Simulation summary

Q: What does transition-state theory with Eckart tunneling on PBE0-D3(BJ)//ωB97X-D3(BJ) give for the gas-phase formation of WH4Cl2 and HCl from WH3Cl3 and H2 by protonolysis (remark: the same calculation in ωB97M-V missed its lab check on rates; a lower saddle may exist)?
A: The log₁₀[k∞(100 °C)/(cm³ molec⁻¹ s⁻¹)] is -28.4, the log₁₀[k∞(200 °C)/(cm³ molec⁻¹ s⁻¹)] is -24.8, the log₁₀[k∞(300 °C)/(cm³ molec⁻¹ s⁻¹)] is -22.5 and the log₁₀[k∞(400 °C)/(cm³ molec⁻¹ s⁻¹)] is -20.8.

Q: What does transition-state theory with Eckart tunneling on PW6B95-D3(BJ)//ωB97X-D3(BJ) give for Zn(C2H5)2 + (CH3)3CNH2 → Zn((CH3)3CNH)(C2H5) + C2H6 (protonolysis, gas phase) (remark: the same calculation in ωB97M-V missed its lab check on rates)?
A: The log₁₀[k∞(100 °C)/(cm³ molec⁻¹ s⁻¹)] is -27.4, the log₁₀[k∞(200 °C)/(cm³ molec⁻¹ s⁻¹)] is -25.1, the log₁₀[k∞(300 °C)/(cm³ molec⁻¹ s⁻¹)] is -23.4 and the log₁₀[k∞(400 °C)/(cm³ molec⁻¹ s⁻¹)] is -22.2.

Q: What does transition-state theory with Eckart tunneling on PBE0-D3(BJ)//ωB97X-D3(BJ) give for oxygen atom transfer between IrCl(CO)2 and N2O to give IrOCl(CO)2 and N2 in the gas phase (remark: the same calculation in ωB97M-V missed its lab check on rates; part of the path wasn't followed, so the barrier may be higher; needs a change of spin, so may be far slower; strong spin-orbit coupling is left out; a far lower saddle may exist)?
A: The decadic logarithm of the infinite-pressure rate coefficient in cm³ s⁻¹ molecule⁻¹ for the singlet route at 100 °C is -28.5, the decadic logarithm of the infinite-pressure rate coefficient in cm³ s⁻¹ molecule⁻¹ for the singlet route at 200 °C is -25.2, the decadic logarithm of the infinite-pressure rate coefficient in cm³ s⁻¹ molecule⁻¹ for the singlet route at 300 °C is -23.0 and the decadic logarithm of the infinite-pressure rate coefficient in cm³ s⁻¹ molecule⁻¹ for the singlet route at 400 °C is -21.5.

Q: What does transition-state theory with Eckart tunneling on r²SCAN-D4//ωB97X-D3(BJ) give for the gas-phase formation of SiI4 and CH3OH from SiI3OCH3 and HI by protonolysis (remark: the same calculation in ωB97M-V missed its lab check on rates)?
A: The log₁₀[k∞(100 °C)/(cm³ molec⁻¹ s⁻¹)] is -28.6, the log₁₀[k∞(200 °C)/(cm³ molec⁻¹ s⁻¹)] is -25.5, the log₁₀[k∞(300 °C)/(cm³ molec⁻¹ s⁻¹)] is -23.6 and the log₁₀[k∞(400 °C)/(cm³ molec⁻¹ s⁻¹)] is -22.2.

Q: What does transition-state theory with Eckart tunneling on r²SCAN-D4//ωB97X-D3(BJ) give for the gas-phase protolysis MoH2Cp2 + (CH3)2NNH2 → MoH(CH3N(CH3)NH)Cp2 + H2 (remark: the same calculation in ωB97M-V missed its lab check on rates)?
A: The log₁₀[k∞(100 °C)/(cm³ molec⁻¹ s⁻¹)] is -49.3, the log₁₀[k∞(200 °C)/(cm³ molec⁻¹ s⁻¹)] is -42.2, the log₁₀[k∞(300 °C)/(cm³ molec⁻¹ s⁻¹)] is -37.5 and the log₁₀[k∞(400 °C)/(cm³ molec⁻¹ s⁻¹)] is -34.1.

Task: estimate the transition-state theory with Eckart tunneling on PBE0-D3(BJ)//ωB97X-D3(BJ) result for the gas-phase formation of HfClI3 and HCl from HfCl2I2 and HI by protonolysis (remark: the same calculation in ωB97M-V missed its lab check on rates).
Answer: log₁₀[k∞(100 °C)/(cm³ molec⁻¹ s⁻¹)] -17.2, log₁₀[k∞(200 °C)/(cm³ molec⁻¹ s⁻¹)] -16.4, log₁₀[k∞(300 °C)/(cm³ molec⁻¹ s⁻¹)] -15.8 and log₁₀[k∞(400 °C)/(cm³ molec⁻¹ s⁻¹)] -15.3

Task: estimate the transition-state theory with Eckart tunneling on r²SCAN-D4//ωB97X-D3(BJ) result for HfH3F + SiH4 → HfH4 + SiH3F (gas-phase ligand exchange) (remark: not checked against measurements).
Answer: log₁₀[k∞(100 °C)/(cm³ molec⁻¹ s⁻¹)] -28.7, log₁₀[k∞(200 °C)/(cm³ molec⁻¹ s⁻¹)] -24.6, log₁₀[k∞(300 °C)/(cm³ molec⁻¹ s⁻¹)] -22.1 and log₁₀[k∞(400 °C)/(cm³ molec⁻¹ s⁻¹)] -20.4

Q: What does transition-state theory with Eckart tunneling on ωB97M-V//ωB97X-D3(BJ) give for the addition reaction OsO4 + N2H4 → OsO3(NH2NH)(OH) in the gas phase (remark: not checked against measurements; part of the path wasn't followed, so the barrier may be higher; may be far slower at low pressure)?
A: The log₁₀[k∞(100 °C)/(cm³ molec⁻¹ s⁻¹)] is -28.7, the log₁₀[k∞(200 °C)/(cm³ molec⁻¹ s⁻¹)] is -25.6, the log₁₀[k∞(300 °C)/(cm³ molec⁻¹ s⁻¹)] is -23.4 and the log₁₀[k∞(400 °C)/(cm³ molec⁻¹ s⁻¹)] is -21.9.

Q: What does transition-state theory with Eckart tunneling on PW6B95-D3(BJ)//ωB97X-D3(BJ) give for the gas-phase ligand exchange Cu(P(CH3)3)(acac) + SiH2Cl2 → Cu(P(CH3)3)Cl + SiH2ClOC(CH3)(CHC(CH3)(O)) (acac: acetylacetonate) (remark: not checked against measurements; overstated, as the saddle lies below the reactants)?
A: The log₁₀[k∞(100 °C)/(cm³ molec⁻¹ s⁻¹)] is -16.7, the log₁₀[k∞(200 °C)/(cm³ molec⁻¹ s⁻¹)] is -16.7, the log₁₀[k∞(300 °C)/(cm³ molec⁻¹ s⁻¹)] is -16.6 and the log₁₀[k∞(400 °C)/(cm³ molec⁻¹ s⁻¹)] is -16.6.

Q: What does transition-state theory with Eckart tunneling on r²SCAN-D4//ωB97X-D3(BJ) give for the gas-phase protolysis ReCl5 + H2O2 → Re(OOH)Cl4 + HCl (remark: the same calculation in ωB97M-V missed its lab check on rates; strong spin-orbit coupling is left out)?
A: The log₁₀[k∞(100 °C)/(cm³ molec⁻¹ s⁻¹)] is -12.7, the log₁₀[k∞(200 °C)/(cm³ molec⁻¹ s⁻¹)] is -13.0, the log₁₀[k∞(300 °C)/(cm³ molec⁻¹ s⁻¹)] is -13.1 and the log₁₀[k∞(400 °C)/(cm³ molec⁻¹ s⁻¹)] is -13.2.

Task: estimate the transition-state theory with Eckart tunneling on ωB97M-V//ωB97X-D3(BJ) result for the gas-phase reaction Cu[MeC(NMe)2] + H → Cu(CH3NC(CH2)NCH3) + H2 (Me-amd: N,N'-dimethylacetamidinate) (remark: not checked against measurements).
Answer: log₁₀[k∞(100 °C)/(cm³ molec⁻¹ s⁻¹)] -15.3, log₁₀[k∞(200 °C)/(cm³ molec⁻¹ s⁻¹)] -14.4, log₁₀[k∞(300 °C)/(cm³ molec⁻¹ s⁻¹)] -13.8 and log₁₀[k∞(400 °C)/(cm³ molec⁻¹ s⁻¹)] -13.4

Task: estimate the transition-state theory with Eckart tunneling on r²SCAN-D4//ωB97X-D3(BJ) result for the gas-phase abstraction Ti(N(CH3)2)2Cl2 + CH3 → Ti(N(CH3)2)2Cl + CH3Cl (remark: not checked against measurements).
Answer: log₁₀[k∞(100 °C)/(cm³ molec⁻¹ s⁻¹)] -25.9, log₁₀[k∞(200 °C)/(cm³ molec⁻¹ s⁻¹)] -22.3, log₁₀[k∞(300 °C)/(cm³ molec⁻¹ s⁻¹)] -20.1 and log₁₀[k∞(400 °C)/(cm³ molec⁻¹ s⁻¹)] -18.9

Task: estimate the transition-state theory with Eckart tunneling on PBE0-D3(BJ)//ωB97X-D3(BJ) result for the gas-phase protolysis Ga(C2H5)(NH2)2 + NH3 → Ga(NH2)3 + C2H6 (remark: the same calculation in ωB97M-V missed its lab check on rates).
Answer: log₁₀[k∞(100 °C)/(cm³ molec⁻¹ s⁻¹)] -26.6, log₁₀[k∞(200 °C)/(cm³ molec⁻¹ s⁻¹)] -24.1, log₁₀[k∞(300 °C)/(cm³ molec⁻¹ s⁻¹)] -22.3 and log₁₀[k∞(400 °C)/(cm³ molec⁻¹ s⁻¹)] -21.0

Task: estimate the transition-state theory with Eckart tunneling on PBE0-D3(BJ)//ωB97X-D3(BJ) result for the gas-phase formation of Hf(CH3O)3Cl and HCl from Hf(CH3O)2Cl2 and CH3OH by protonolysis (remark: the same calculation in ωB97M-V missed its lab check on rates).
Answer: log₁₀[k∞(100 °C)/(cm³ molec⁻¹ s⁻¹)] -16.4, log₁₀[k∞(200 °C)/(cm³ molec⁻¹ s⁻¹)] -16.0, log₁₀[k∞(300 °C)/(cm³ molec⁻¹ s⁻¹)] -15.7 and log₁₀[k∞(400 °C)/(cm³ molec⁻¹ s⁻¹)] -15.5

Task: estimate the transition-state theory with Eckart tunneling on PBE0-D3(BJ)//ωB97X-D3(BJ) result for the gas-phase protolysis SiH2I2 + H2O2 → SiHI2OOH + H2 (remark: the same calculation in ωB97M-V missed its lab check on rates).
Answer: log₁₀[k∞(100 °C)/(cm³ molec⁻¹ s⁻¹)] -31.1, log₁₀[k∞(200 °C)/(cm³ molec⁻¹ s⁻¹)] -27.7, log₁₀[k∞(300 °C)/(cm³ molec⁻¹ s⁻¹)] -25.3 and log₁₀[k∞(400 °C)/(cm³ molec⁻¹ s⁻¹)] -23.6

Q: What does transition-state theory with Eckart tunneling on ωB97M-V//ωB97X-D3(BJ) give for the gas-phase formation of RuO(OH)3F and HF from RuO(OH)2F2 and H2O by protonolysis (remark: this method missed its lab check on rates)?
A: The log₁₀[k∞(100 °C)/(cm³ molec⁻¹ s⁻¹)] is -17.4, the log₁₀[k∞(200 °C)/(cm³ molec⁻¹ s⁻¹)] is -16.7, the log₁₀[k∞(300 °C)/(cm³ molec⁻¹ s⁻¹)] is -16.1 and the log₁₀[k∞(400 °C)/(cm³ molec⁻¹ s⁻¹)] is -15.7.

Q: What does transition-state theory with Eckart tunneling on PBE0-D3(BJ)//ωB97X-D3(BJ) give for the bimolecular oxidative-addition reaction between RhCl3(g) and H2S(g) producing RhH(SH)Cl3(g) (remark: the same calculation in ωB97M-V missed its lab check on rates; a ground state's spin is unsure; needs a change of spin, so may be far slower; another path, which needs no crossing of spins, may set the rate; may be far slower at low pressure)?
A: The common logarithm of the limiting high-pressure second-order rate constant in cm³/(molecule·s) at 100 °C via the triplet pathway is -11.5, the common logarithm of the limiting high-pressure second-order rate constant in cm³/(molecule·s) at 200 °C via the triplet pathway is -11.8, the common logarithm of the limiting high-pressure second-order rate constant in cm³/(molecule·s) at 300 °C via the triplet pathway is -11.9 and the common logarithm of the limiting high-pressure second-order rate constant in cm³/(molecule·s) at 400 °C via the triplet pathway is -12.0.

Task: estimate the transition-state theory with Eckart tunneling on PW6B95-D3(BJ)//ωB97X-D3(BJ) result for the gas-phase ligand exchange SiHBr3 + SiH4 → SiH2Br2 + SiH3Br (remark: not checked against measurements).
Answer: log₁₀[k∞(100 °C)/(cm³ molec⁻¹ s⁻¹)] -37.3, log₁₀[k∞(200 °C)/(cm³ molec⁻¹ s⁻¹)] -32.1, log₁₀[k∞(300 °C)/(cm³ molec⁻¹ s⁻¹)] -28.7 and log₁₀[k∞(400 °C)/(cm³ molec⁻¹ s⁻¹)] -26.3

Task: estimate the transition-state theory with Eckart tunneling on ωB97M-V//ωB97X-D3(BJ) result for the gas-phase ligand metathesis Hf(N(CH3)2)4 + SiCl4 ⟶ Hf(N(CH3)2)3Cl + SiCl3N(CH3)2 (remark: not checked against measurements; a far lower saddle may exist; overstated, as the saddle lies below the reactants).
Answer: log₁₀[k∞(100 °C)/(cm³ molec⁻¹ s⁻¹)] -10.6, log₁₀[k∞(200 °C)/(cm³ molec⁻¹ s⁻¹)] -11.9, log₁₀[k∞(300 °C)/(cm³ molec⁻¹ s⁻¹)] -12.8 and log₁₀[k∞(400 °C)/(cm³ molec⁻¹ s⁻¹)] -13.3

Q: What does transition-state theory with Eckart tunneling on PW6B95-D3(BJ)//ωB97X-D3(BJ) give for the gas-phase abstraction pathway from Ga(C2H5)3 + CF3 to Ga(CH3CH)(C2H5)2 + CHF3?
A: The log₁₀[k∞(100 °C)/(cm³ molec⁻¹ s⁻¹)] is -15.8, the log₁₀[k∞(200 °C)/(cm³ molec⁻¹ s⁻¹)] is -15.5, the log₁₀[k∞(300 °C)/(cm³ molec⁻¹ s⁻¹)] is -15.2 and the log₁₀[k∞(400 °C)/(cm³ molec⁻¹ s⁻¹)] is -15.0.

Task: estimate the transition-state theory with Eckart tunneling on CCSD(T)//ωB97X-D3(BJ) result for the gas-phase protolysis InCp + CH3C(O)OH → In(CH3C(O)O) + CpH (remark: the same calculation in ωB97M-V missed its lab check on rates; its basis overbinds saddles with such heavy atoms, so the barrier is probably too low).
Answer: log₁₀[k∞(100 °C)/(cm³ molec⁻¹ s⁻¹)] -21.6, log₁₀[k∞(200 °C)/(cm³ molec⁻¹ s⁻¹)] -20.1, log₁₀[k∞(300 °C)/(cm³ molec⁻¹ s⁻¹)] -19.1 and log₁₀[k∞(400 °C)/(cm³ molec⁻¹ s⁻¹)] -18.4

Q: What does transition-state theory with Eckart tunneling on PBE0-D3(BJ)//ωB97X-D3(BJ) give for the gas-phase reaction Si(CH3)3(OCH3) + SiCl(OSiH3)3 → SiCl(CH3)3 + Si(OCH3)(OSiH3)3 (second reactant: a molecular model of a chloride; surface modeled: silica) (remark: not checked against measurements; part of the path wasn't followed, so the barrier may be higher; a lower saddle may exist)?
A: The log₁₀[k∞(100 °C)/(cm³ molec⁻¹ s⁻¹)] is -31.6, the log₁₀[k∞(200 °C)/(cm³ molec⁻¹ s⁻¹)] is -28.5, the log₁₀[k∞(300 °C)/(cm³ molec⁻¹ s⁻¹)] is -26.4 and the log₁₀[k∞(400 °C)/(cm³ molec⁻¹ s⁻¹)] is -24.9.

Task: estimate the transition-state theory with Eckart tunneling on r²SCAN-D4//ωB97X-D3(BJ) result for the gas-phase abstraction MoHCp(CO)3 + CH3 → MoCp(CO)3 + CH4 (remark: not checked against measurements; overstated, as the saddle lies below the reactants).
Answer: log₁₀[k∞(100 °C)/(cm³ molec⁻¹ s⁻¹)] -11.8, log₁₀[k∞(200 °C)/(cm³ molec⁻¹ s⁻¹)] -11.9, log₁₀[k∞(300 °C)/(cm³ molec⁻¹ s⁻¹)] -12.0 and log₁₀[k∞(400 °C)/(cm³ molec⁻¹ s⁻¹)] -12.0

Task: estimate the transition-state theory with Eckart tunneling on CCSD(T)//ωB97X-D3(BJ) result for the gas-phase protolysis YCl3 + HCOOH → Y(HCOO)Cl2 + HCl (remark: the same calculation in ωB97M-V missed its lab check on rates; in ωB97M-V at 300 °C it's limited by collisions, so only an upper bound; overstated, as the saddle lies below the reactants; its basis overbinds saddles with such heavy atoms, so the barrier is probably too low).
Answer: log₁₀[k∞(100 °C)/(cm³ molec⁻¹ s⁻¹)] -9.4, log₁₀[k∞(200 °C)/(cm³ molec⁻¹ s⁻¹)] -9.4, log₁₀[k∞(300 °C)/(cm³ molec⁻¹ s⁻¹)] -9.4 and log₁₀[k∞(400 °C)/(cm³ molec⁻¹ s⁻¹)] -9.3